| Crystal | Symmetry | Case | Method | Remark | Result |
|---|---|---|---|---|---|
| Al2O3 on In3GaZn2O8 (both amorphous) | - | Ga atom (bonded to 4 O at 1.89 to 2.01 Å and 1 F at 1.95 Å; bonded to the added F; 1.1 Å into the amorphous In3GaZn2O8 from the interface) at an O vacancy with added 2 F (charge 0; 0.7 Å into the amorphous In3GaZn2O8 from the interface) in a stack | r2SCAN ΔSCF on HSE06 geometries | atoms' shifts narrowly missed their lab check; one small model of the interface | ΔBE(Ga 2p) vs. the interior mean of defect-free amorphous In3GaZn2O8 0.70 eV |
| Ru | P63/mmc | Mn-N pair (Mn on Ru's site and interstitial N), 96-site supercell, 1.78 Å apart, sharing no host neighbours, N beside 3 Ru | PBEsol on rescaled r2SCAN geometries | not checked against measurements; the functionals find different magnetic states | binding energy (positive for attraction) 0.368 eV |
| the reaction Zn(C2H5)2* → Zn(C2H5)* + C2H5* on Mo(110) precovered with 3.6 C2H5 per nm² | - | 1.12 nm² cell | harmonic transition-state theory on optB88-vdW//rev-vdW-DF2 | the same calculation in rev-vdW-DF2 missed its lab check on clean surfaces' barriers; the layer rearranges into a higher form than its reference, and a lower one may exist; an adsorbed state may be short-lived; may be too fast, as any rise to the separated fragments isn't counted | log10(kf/s⁻¹) at 200 °C 13.0; log10(kf/s⁻¹) at 300 °C 13.1; log10(kf/s⁻¹) at 400 °C 13.1 |
| Si3H8(ads) → SiH3SiHSiH3(ads) + H(ads) on Mo3Si(110) (Si termination, Si precoverage 8.9 nm⁻²) | - | simulation cell of 1.35 nm² in the surface plane | rev-vdW-DF2 | not checked against measurements | surface reaction energy ΔE, each adsorbate in its own cell -0.97 eV |
| wurtzite AlN | P63mc | scandium-nitrogen pair (Sc_Al–N_i), charge +2, spin 1/2, about Cs symmetry, nucleus: N with 3 Al at 1.86 to 1.91 Å and 1 Sc at 2.02 Å, 2.8 Å from the atom with the most spin, mean of 2 alike | DD-PBE0 on HSE06 geometries | - | isotropic hyperfine parameter A_iso of ¹⁴N 1.59 MHz; axial part b of the ¹⁴N hyperfine interaction (A∥ = a_iso + 2b) 1.11 MHz; ¹⁴N quadrupole coupling constant e²qQ/h -1.08 MHz; net unpaired spin inside the atomic Voronoi polyhedron 0.017 electrons |
| hexagonal La2O3(0001), originally bare, with an adsorbed HF density of 1.7 nm⁻² | - | lateral cell area of 1.20 nm² | r2SCAN+rVV10 | a rebuilt layer, which a real surface needn't reach | valence band edge of the top half of the slab, referenced to the vacuum level -5.62 eV; lowest empty level of the top half of the slab, measured from vacuum -1.30 eV |
| titanium silicide TiSi | Pnma | titanium-site magnesium (Mg_Ti), chemical-potential range limited by precipitation of the pure elements or by vacancies forming spontaneously, without other compounds as competing phases | r2SCAN | not checked against measurements | solution energy of Mg under Ti-rich conditions, relative to bulk Mg 2.44 eV; solution energy of Mg under Si-rich conditions, relative to bulk Mg 0.83 eV |
| (2×1) Si0.5Ge0.5(100) with one fluorine atom chemisorbed on each atom of the surface dimers | - | etch step F2(g) → F (on a further Si) + F (on the site's own Si), with the surface's Ge-Si and Si-Ge parted (the first reaction of F2 near the Si-Si back bond of (*Ge)(*Si)SiF2; once the site has reacted with 1 F2), at a site with one Si that starts bonded to F at 1.59, F at 1.59, Si at 2.34 and Ge at 2.38 Å, 1.22 nm² cell | r2SCAN+rVV10 | one random arrangement of the alloy | change Δp in the outward component of the cell's electric dipole moment from the starting surface to the final state with products adsorbed 0.14 e Å |